Relaxed structures from a DFT study of these cases:
- the sublimation Ti2(thd)2(OiPr)6(s) → Ti2(thd)2(OiPr)6(g); molecular crystal, hypothetical packing copied from the Hf analogue, an ordered model of a disordered crystal
- the sublimation 1/2 Ti2(thd)2(OiPr)6(s) → TiC20H40O5(g); molecular crystal, hypothetical packing copied from the Hf analogue, an ordered model of a disordered crystal
- gaseous Ti2(thd)2(OiPr)6 in the saturated vapor over solid Ti2(thd)2(OiPr)6; molecular crystal, hypothetical packing copied from the Hf analogue, an ordered model of a disordered crystal
- gaseous TiC20H40O5 in the saturated vapor over solid Ti2(thd)2(OiPr)6; molecular crystal, hypothetical packing copied from the Hf analogue, an ordered model of a disordered crystal
- gaseous TiC20H40O5, the monomer of Ti2(thd)2(OiPr)6; hypothetical packing copied from the Hf analogue, an ordered model of a disordered crystal

They can include metastable forms, forms that only their symmetry keeps from distorting, and reference structures, such as a clean host or a free molecule. Many lattices were held, and may come from another functional.

The crystal (TiC20H40O5), relaxed in rev-vdW-DF2 with the lattice free:
{"group": "P-1", "cell": {"a": 10.176, "b": 11.019, "c": 11.705, "alpha": 67.91, "beta": 72.86, "gamma": 70.7}, "sites": [["C", "2i", 0.019, 0.6593, 0.5811], ["C", "2i", 0.0668, 0.6631, 0.1695], ["C", "2i", 0.0713, 0.7873, 0.5056], ["C", "2i", 0.1036, 0.3441, 0.467], ["C", "2i", 0.152, 0.1014, 0.1714], ["C", "2i", 0.1624, 0.5929, 0.0734], ["C", "2i", 0.1779, 0.0113, 0.091], ["C", "2i", 0.2467, 0.9707, 0.6321], ["C", "2i", 0.2804, 0.0763, 0.2269], ["C", "2i", 0.2869, 0.7212, 0.7402], ["C", "2i", 0.2928, 0.4865, 0.1174], ["C", "2i", 0.3256, 0.4836, 0.7534], ["C", "2i", 0.3394, 0.865, 0.8326], ["C", "2i", 0.3443, 0.8452, 0.7076], ["C", "2i", 0.3583, 0.288, 0.6801], ["C", "2i", 0.3737, 0.6018, 0.7154], ["C", "2i", 0.4256, 0.6387, 0.3392], ["C", "2i", 0.4269, 0.349, 0.7397], ["C", "2i", 0.441, 0.2553, 0.8745], ["C", "2i", 0.4966, 0.8298, 0.6321], ["H", "2i", 0.0131, 0.123, 0.4809], ["H", "2i", 0.0216, 0.2581, 0.871], ["H", "2i", 0.0224, 0.5904, 0.2543], ["H", "2i", 0.0607, 0.082, 0.2496], ["H", "2i", 0.0712, 0.3379, 0.5671], ["H", "2i", 0.0819, 0.0303, 0.0551], ["H", "2i", 0.1001, 0.7973, 0.4046], ["H", "2i", 0.1085, 0.5695, 0.5738], ["H", "2i", 0.1277, 0.711, 0.1964], ["H", "2i", 0.1362, 0.9842, 0.6837], ["H", "2i", 0.1394, 0.4375, 0.4139], ["H", "2i", 0.1649, 0.7844, 0.5363], ["H", "2i", 0.194, 0.2573, 0.4571], ["H", "2i", 0.1979, 0.6708, 0.9883], ["H", "2i", 0.2066, 0.9035, 0.146], ["H", "2i", 0.2302, 0.881, 0.8871], ["H", "2i", 0.2499, 0.9628, 0.54], ["H", "2i", 0.2541, 0.2738, 0.7372], ["H", "2i", 0.2581, 0.1474, 0.2795], ["H", "2i", 0.2618, 0.4068, 0.203], ["H", "2i", 0.2654, 0.0317, 0.0101], ["H", "2i", 0.2819, 0.0614, 0.6152], ["H", "2i", 0.3048, 0.9723, 0.2916], ["H", "2i", 0.3356, 0.2503, 0.9345], ["H", "2i", 0.3438, 0.3539, 0.5844], ["H", "2i", 0.3555, 0.4396, 0.0436], ["H", "2i", 0.3608, 0.7395, 0.3442], ["H", "2i", 0.3611, 0.5332, 0.137], ["H", "2i", 0.3692, 0.6009, 0.2976], ["H", "2i", 0.3744, 0.091, 0.1517], ["H", "2i", 0.3783, 0.9544, 0.8132], ["H", "2i", 0.4074, 0.7766, 0.8903], ["H", "2i", 0.4276, 0.189, 0.6735], ["H", "2i", 0.4285, 0.2548, 0.3147], ["H", "2i", 0.4297, 0.5724, 0.4365], ["H", "2i", 0.4696, 0.0775, 0.3897], ["H", "2i", 0.4837, 0.5985, 0.6691], ["H", "2i", 0.4948, 0.1862, 0.4576], ["H", "2i", 0.497, 0.8472, 0.1278], ["H", "2i", 0.4973, 0.2925, 0.917], ["O", "2i", 0.0262, 0.3464, 0.2908], ["O", "2i", 0.0816, 0.5333, 0.0356], ["O", "2i", 0.1164, 0.2393, 0.0969], ["O", "2i", 0.1555, 0.7349, 0.7958], ["O", "2i", 0.1976, 0.4784, 0.8063], ["Ti", "2i", 0.0146, 0.614, 0.8629]]}

A free molecule (40 C, 80 H, 10 O and 2 Ti atoms), relaxed in rev-vdW-DF2:
132
pbc="F F F"
H -2.315 -1.798 4.527
H 2.315 1.798 -4.527
H 0.972 -1.031 4.897
H 2.079 -0.133 5.971
H 2.738 -1.269 4.755
H 3.385 2.191 3.306
H 4.19 0.696 3.857
H 3.451 1.807 5.047
H 1.849 -4.318 0.372
H 3.151 -3.759 -0.715
H 3.558 -4.645 0.784
H 4.308 -0.996 1.618
H 4.66 -1.784 0.052
H 5.051 -2.622 1.582
H -0.972 1.031 -4.897
H -2.079 0.133 -5.971
H -2.738 1.269 -4.755
H -3.385 -2.191 -3.306
H -4.19 -0.696 -3.857
H -3.451 -1.807 -5.047
H -1.849 4.318 -0.372
H -3.151 3.759 0.715
H -3.558 4.645 -0.784
H -4.308 0.996 -1.618
H -4.66 1.784 -0.052
H -5.051 2.622 -1.582
H -1.341 -4.061 -1.345
H -1.18 -2.562 -2.303
H 0.186 -3.128 -1.303
H -3.23 -1.503 0.766
H -3.259 -1.464 -1.019
H -3.449 -3.02 -0.154
H 1.341 4.061 1.345
H 1.18 2.562 2.303
H -0.186 3.128 1.303
H 3.23 1.503 -0.766
H 3.259 1.464 1.019
H 3.449 3.02 0.154
H -0.118 -4.702 1.882
H -1.881 -4.69 2.181
H -0.85 -5.902 2.987
H -1.64 -3.531 5.781
H -1.707 -5.218 5.225
H -2.776 -4.006 4.485
H 0.88 -3.542 5.342
H 1.503 -4.002 3.735
H 0.759 -5.235 4.794
H -2.836 0.078 5.866
H -4.071 -0.527 4.721
H -4.152 1.143 5.316
H -4.127 0.293 2.336
H -2.933 1.482 1.753
H -4.228 1.985 2.894
H -1.188 1.922 5.097
H -2.58 2.898 4.559
H -1.26 2.516 3.415
H 0.118 4.702 -1.882
H 1.881 4.69 -2.181
H 0.85 5.902 -2.987
H 1.64 3.531 -5.781
H 1.707 5.218 -5.225
H 2.776 4.006 -4.485
H -0.88 3.542 -5.342
H -1.503 4.002 -3.735
H -0.759 5.235 -4.794
H 2.836 -0.078 -5.866
H 4.071 0.527 -4.721
H 4.152 -1.143 -5.316
H 4.127 -0.293 -2.336
H 2.933 -1.482 -1.753
H 4.228 -1.985 -2.894
H 1.188 -1.922 -5.097
H 2.58 -2.898 -4.559
H 1.26 -2.516 -3.415
H 1.18 1.304 4.113
H 2.636 -2.769 2.153
H -1.18 -1.304 -4.113
H -2.636 2.769 -2.153
H -1.139 -2.806 0.748
H 1.139 2.806 -0.748
O 0.213 -2.224 2.416
O -0.768 0.266 2.446
O -0.213 2.224 -2.416
O 0.768 -0.266 -2.446
O 1.894 0.081 2.621
O 2 -1.672 0.532
O -1.894 -0.081 -2.621
O -2 1.672 -0.532
C -1.59 -1.508 3.776
C 1.59 1.508 -3.776
C -0.681 -2.466 3.312
C -1.59 -0.173 3.319
C 0.681 2.466 -3.312
C 1.59 0.173 -3.319
O -0.746 -0.978 -0.069
O 0.746 0.978 0.069
C 1.946 -0.528 4.951
C 3.341 1.374 4.04
C 2.87 -3.907 0.34
C 4.325 -1.959 1.086
C -1.946 0.528 -4.951
C -3.341 -1.374 -4.04
C -2.87 3.907 -0.34
C -4.325 1.959 -1.086
C -0.91 -3.046 -1.355
C -2.933 -2.045 -0.145
C 0.91 3.046 1.355
C 2.933 2.045 0.145
C -0.895 -4.856 2.646
C -1.767 -4.17 4.892
C 0.703 -4.185 4.466
C -3.46 0.347 4.998
C -3.53 1.174 2.624
C -1.86 2.125 4.247
C 0.895 4.856 -2.646
C 1.767 4.17 -4.892
C -0.703 4.185 -4.466
C 3.46 -0.347 -4.998
C 3.53 -1.174 -2.624
C 1.86 -2.125 -4.247
C 2.025 0.606 3.931
C 2.932 -2.586 1.1
C -2.025 -0.606 -3.931
C -2.932 2.586 -1.1
C -1.424 -2.254 -0.159
C 1.424 2.254 0.159
C -0.68 -3.909 3.843
C -2.616 0.852 3.823
C 0.68 3.909 -3.843
C 2.616 -0.852 -3.823
Ti 0.773 -0.554 1.323
Ti -0.773 0.554 -1.323

A free molecule (40 C, 80 H, 10 O and 2 Ti atoms), relaxed in rev-vdW-DF2:
132
pbc="F F F"
H -2.184 -1.832 4.603
H 2.377 1.756 -4.393
H 1.111 -1.051 4.854
H 2.228 -0.127 5.895
H 2.878 -1.226 4.641
H 3.352 2.269 3.213
H 4.224 0.786 3.689
H 3.516 1.851 4.94
H 1.813 -4.208 0.804
H 2.959 -3.92 -0.536
H 3.559 -4.516 1.039
H 4.454 -0.8 1.004
H 4.528 -1.878 -0.422
H 5.177 -2.43 1.149
H -0.887 0.88 -4.902
H -1.932 -0.066 -5.998
H -2.658 1.124 -4.875
H -3.399 -2.267 -3.312
H -4.166 -0.797 -3.974
H -3.364 -1.961 -5.07
H -1.948 4.305 -0.421
H -3.243 3.753 0.677
H -3.658 4.631 -0.824
H -4.42 0.977 -1.626
H -4.738 1.759 -0.05
H -5.168 2.601 -1.569
H -1.511 -4.081 -1.169
H -1.235 -2.643 -2.194
H 0.062 -3.227 -1.12
H -3.335 -1.319 0.732
H -3.327 -1.43 -1.049
H -3.588 -2.9 -0.062
H 1.121 4.102 1.395
H 1.078 2.573 2.319
H -0.352 3.086 1.382
H 3.075 1.725 -0.852
H 3.159 1.612 0.93
H 3.243 3.21 0.128
H -0.258 -4.698 1.831
H -1.963 -4.653 2.364
H -0.857 -5.89 3.019
H -1.242 -3.494 5.889
H -1.37 -5.193 5.378
H -2.532 -4 4.76
H 1.213 -3.581 5.139
H 1.614 -4.032 3.46
H 0.993 -5.265 4.595
H -2.838 -0.043 5.906
H -4.04 -0.624 4.716
H -4.157 1.023 5.37
H -4.102 0.334 2.379
H -2.893 1.533 1.853
H -4.185 1.999 3.011
H -1.166 1.802 5.233
H -2.551 2.812 4.738
H -1.226 2.485 3.583
H -0.047 4.694 -1.986
H 1.73 4.719 -2.179
H 0.719 5.874 -3.087
H 1.732 3.434 -5.744
H 1.727 5.139 -5.243
H 2.779 3.98 -4.401
H -0.805 3.389 -5.456
H -1.536 3.881 -3.904
H -0.764 5.102 -4.958
H 4.269 0.612 -3.68
H 4.043 -0.293 -2.159
H 4.789 -1.09 -3.571
H 2.312 -2.212 -2.051
H 1.391 -2.648 -3.504
H 3.152 -2.946 -3.458
H 2.844 0.038 -5.735
H 3.329 -1.672 -5.623
H 1.6 -1.235 -5.629
H 1.215 1.303 4.099
H 2.891 -2.384 2.132
H -1.148 -1.419 -4.028
H -2.755 2.745 -2.189
H -1.305 -2.716 0.866
H 0.914 2.896 -0.721
O 0.259 -2.207 2.384
O -0.775 0.267 2.461
O -0.289 2.186 -2.455
O 0.703 -0.306 -2.414
O 1.896 0.123 2.559
O 1.997 -1.589 0.453
O -1.946 -0.131 -2.636
O -2.099 1.66 -0.569
C -1.499 -1.526 3.821
C 1.602 1.473 -3.686
C -0.585 -2.462 3.323
C -1.558 -0.194 3.357
C 0.655 2.424 -3.304
C 1.574 0.133 -3.231
O -0.806 -0.961 -0.05
O 0.655 1.024 0.052
C 2.069 -0.515 4.876
C 3.368 1.436 3.93
C 2.824 -3.852 0.555
C 4.376 -1.845 0.668
C -1.858 0.374 -4.99
C -3.311 -1.484 -4.078
C -2.969 3.895 -0.38
C -4.428 1.938 -1.092
C -1.026 -3.092 -1.214
C -3.039 -1.946 -0.123
C 0.747 3.065 1.394
C 2.778 2.21 0.091
C -0.927 -4.841 2.692
C -1.477 -4.151 5.037
C 0.913 -4.211 4.286
C -3.449 0.248 5.036
C -3.496 1.194 2.708
C -1.833 2.053 4.39
C 0.77 4.842 -2.707
C 1.791 4.104 -4.872
C -0.699 4.065 -4.592
C 4.014 -0.372 -3.257
C 2.355 -2.251 -3.148
C 2.596 -0.928 -5.271
C 2.07 0.633 3.87
C 3.006 -2.413 1.029
C -2.001 -0.713 -3.928
C -3.038 2.569 -1.132
C -1.538 -2.21 -0.082
C 1.26 2.335 0.159
C -0.534 -3.905 3.854
C -2.591 0.806 3.896
C 0.651 3.849 -3.88
C 2.631 -0.862 -3.732
Ti 0.751 -0.52 1.285
Ti -0.854 0.551 -1.333

A free molecule (20 C, 40 H, 5 O and 1 Ti atoms), relaxed in rev-vdW-DF2:
66
pbc="F F F"
H 3.255 0.041 1.354
H -2.161 0.135 2.929
H -3.41 -0.988 3.539
H -3.868 0.36 2.454
H -3.962 -2.658 0.163
H -4.944 -1.314 0.805
H -4.487 -2.678 1.869
H -0.541 1.596 -3.489
H -2.251 2.041 -3.744
H -0.964 3.254 -4.011
H -2.484 4.212 -0.65
H -3.415 3.597 -2.042
H -2.15 4.837 -2.291
H -1.336 -4.118 -2.298
H -1.671 -3.121 -0.852
H 0.015 -3.405 -1.37
H -2.489 -0.768 -3.707
H -3.16 -1.521 -2.235
H -2.867 -2.515 -3.697
H 1.979 2.368 -2.332
H 3.31 1.182 -2.304
H 3.677 2.928 -2.293
H 4.409 1.944 1.248
H 5.057 2.667 -0.239
H 4.742 0.919 -0.178
H 2.461 3.593 1.217
H 1.476 3.785 -0.258
H 3.176 4.337 -0.239
H 3.364 -0.928 3.391
H 3.748 -2.058 2.06
H 3.237 -2.682 3.644
H 1.878 -3.436 0.97
H 0.197 -3.262 1.543
H 1.424 -4.039 2.587
H 0.936 -0.652 4.179
H 0.892 -2.412 4.468
H -0.352 -1.643 3.44
H -2.074 -2.015 1.678
H -0.4 3.192 -1.575
H -0.402 -2.11 -3.466
O 0.744 1.305 -0.409
O 0.051 -0.772 1.053
O -2.447 -0.488 0.356
O -1.752 1.718 -1.119
O -0.564 -0.867 -1.864
C 2.24 0.116 0.981
C 1.923 1.143 0.08
C 1.274 -0.788 1.448
C -3.092 -0.391 2.669
C -4.144 -2.03 1.048
C -1.277 2.406 -3.381
C -2.421 3.939 -1.714
C -1.012 -3.234 -1.727
C -2.484 -1.678 -3.091
C 2.978 2.161 -1.924
C 4.367 1.901 0.149
C 2.483 3.557 0.116
C 3.074 -1.876 2.912
C 1.251 -3.235 1.854
C 0.711 -1.627 3.717
C -2.875 -1.282 1.449
C -1.391 2.833 -1.919
C -1.074 -1.98 -2.594
C 2.956 2.176 -0.382
C 1.603 -1.872 2.482
Ti -0.968 0.199 -0.458

A free molecule (20 C, 40 H, 5 O and 1 Ti atoms), relaxed in rev-vdW-DF2:
66
pbc="F F F"
H 3.267 0.518 -1.258
H -3.125 -2.639 1.933
H -2.902 -2.84 3.694
H -1.712 -3.538 2.554
H 0.057 -0.454 3.873
H 0.192 -2.228 3.722
H -0.98 -1.513 4.87
H -3.746 3.18 0.194
H -4.234 2.613 1.814
H -3.478 4.223 1.621
H -0.692 2.034 3.028
H -2.409 1.937 3.514
H -1.619 3.53 3.338
H -1.586 -3.17 -0.708
H -2.47 -3.849 -2.108
H -3.366 -3.04 -0.789
H -3.382 -0.433 -3.528
H -4.435 -1.404 -2.464
H -3.562 -2.189 -3.815
H 0.261 3.844 -0.88
H 1.339 3.572 -2.274
H 1.703 4.876 -1.113
H 4.264 2.271 -0.249
H 3.997 3.958 -0.74
H 3.701 2.648 -1.904
H 2.698 2.631 1.751
H 1.067 3.305 1.49
H 2.51 4.328 1.232
H 2.171 -3.611 -3.154
H 1.603 -1.994 -3.649
H 0.625 -2.975 -2.524
H 1.394 -3.346 -0.126
H 2.964 -2.704 0.423
H 2.919 -4.037 -0.763
H 4.34 -2.699 -2.37
H 4.438 -1.379 -1.186
H 3.882 -1.051 -2.854
H -2.257 -0.533 2.941
H -1.344 3.135 0.887
H -1.38 -1.679 -2.702
O 0.302 1.43 -0.065
O 0.401 -1.087 -0.833
O -0.919 -1.204 1.525
O -2.112 1.241 0.919
O -2.236 -0.617 -1.165
C 2.231 0.392 -0.967
C 1.528 1.493 -0.471
C 1.63 -0.872 -1.118
C -2.378 -2.679 2.739
C -0.512 -1.395 3.88
C -3.472 3.183 1.259
C -1.678 2.512 2.923
C -2.439 -3.018 -1.385
C -3.495 -1.411 -3.038
C 1.309 3.852 -1.209
C 3.613 2.931 -0.844
C 2.101 3.311 1.121
C 1.65 -2.704 -2.808
C 2.419 -3.109 -0.444
C 3.847 -1.777 -2.026
C -1.569 -1.387 2.781
C -2.098 2.551 1.455
C -2.316 -1.68 -2.108
C 2.159 2.885 -0.36
C 2.407 -2.098 -1.611
Ti -1.084 -0.042 0.129
